Computed values

crystal, symmetry, case, functional, remark, result
B2S2O9, C2, +1% biaxial strain in the (001) plane, r2SCANh, -, theoretical minimum direct energy gap 9.101 eV
C6Al2Cl10N2S4, P-1, -, r2SCAN+D3(BJ), doubtful, electron effective mass 2.13 m_0
Ga5N3Se3, Pmm2, -, PET-MAD-S 1.6 (machine-learned potential), -, minimum optical phonon frequency ω_min at the Γ point (imaginary modes negative) 65.54 cm^-1
InGaAlSb3, I4mm, -, r2SCAN-L, -, density of states within about 0.2 eV of the Fermi energy 0.479 states/eV per atom